[HSE06 hybrid DFT] Ba2RhNbO6 [#225]: total magnetic moment per atom = 0.00 μ_B/atom